Crystal  Symmetry  System  Theory  Remark  Result
monoclinic Hf2TiSe4Te2  C2/m, monoclinic  -  rVV10  -  atomic volume 26.8 Å^3/atom
tetragonal BaAuGe3  I4mm, tetragonal  fixed BaIrGe3 cell  r2SCAN  -  phonon-limited basal-plane resistivity at 300 K 11.27 uOhm cm; c-axis resistivity due to electron-phonon scattering at 300 K 62.25 uOhm cm; total EPC strength λ 0.337; electronic mean free path at T = 300 K 12.97 nm
orthorhombic MgRuGa  Pmmm, orthorhombic  +2.4% biaxial strain parallel to (100), zero out-of-plane strain  r2SCAN+rVV10  -  computed band gap 0.00 eV
cubic Ti2NbPd  Fm-3m, cubic  -  AM05  -  computed band gap 0.00 eV
orthorhombic LiSi2P3  Imm2, orthorhombic  [001], [100] shear strain component = +1.5%  HSE06  -  lowest optical phonon frequency at Γ (imaginary shown as negative) 103.5 cm⁻¹
cubic RhAsSe  P2_13, cubic  (111) in-plane biaxial strain of -0.75%  r2SCAN  -  static εr 22.3
GaAl2P2Sb  I-4m2  -3.6% uniaxial strain along [001]  LDA  -  computed min. direct gap 0.820 eV
trigonal ZrWSe2Te2  P3m1, trigonal  -  r2SCAN+rVV10  -  DOS within ~0.2 eV of EF 0.301 states/eV per atom
hexagonal RbBrF2  P6_3/mmc, hexagonal  -  CAM-B3LYP+SOC  -  computed band gap 7.63 eV
trigonal ordered InP0.5As0.25Sb0.25  P3m1, trigonal  (0001) in-plane biaxial strain of -3%  GFN1-xTB (tight binding)  without LO-TO splitting  highest Γ-point phonon frequency 349 cm⁻¹
Sr3Ca3SnS8  R-3m  -3% uniaxial strain along [11-20]  r2SCAN  -  ⟨ε⊥⟩ 0.765 %
trigonal Ti2SnS3Se3  P3m1, trigonal  -  r2SCAN  doubtful: it includes the strain energy of another functional's geometry  enthalpy of formation -1.06 eV/atom
cubic FeGaSi  F-43m, cubic  fixed FeGaGe cell  r2SCAN-L  -  degree of spin polarisation around EF -33.54 %; maximum atom-resolved spin moment 1.720 Bohr magnetons
monoclinic Ca5VO6  C2/m, monoclinic  -  MVS  not the ground state  magnetization M 0.25 μB per atom
monoclinic Y4SbP2Se  P2/m, monoclinic  -  MACE-MPA-0 (machine-learned potential)  -  polycrystalline shear modulus in the Voigt-Reuss-Hill approximation 50.33 GPa; aggregate Young's modulus Y (VRH) 123.7 GPa; ν_VRH 0.229; longitudinal sound speed in the polycrystalline material 5.261 km s⁻¹; transverse acoustic velocity vT in polycrystalline form 3.121 km s⁻¹; ΘD (elastic) 352.7 K
orthorhombic Ti2TaMo3  Cmmm, orthorhombic  +2% axial strain along [100] at fixed cross-section  r2SCAN  -  lowest optical phonon frequency at Γ (imaginary shown as negative) 117.0 cm⁻¹